Calculated properties

[PBEsol ΔSCF on r²SCAN+rVV10 geometries] amorphous InGaZnO₄ with 6.9 OH groups/nm², Si atom (in C6H18N3Si; bonded to 3 N, and to O of the surface) of reacted SiH(NMe2)3 (split into C6H18N3Si (on O) and H (on Ga)), coverage 0.86 per nm² (remark: not checked against measurements; one small patch, and a learned potential made the glass; the surface is metastable, as it has a lower form; other products may be lower): core-level Si 2p3/2 binding-energy shift (relative to Si bonded to H and 3 N in gaseous SiH(NMe2)3) = 0.18 eV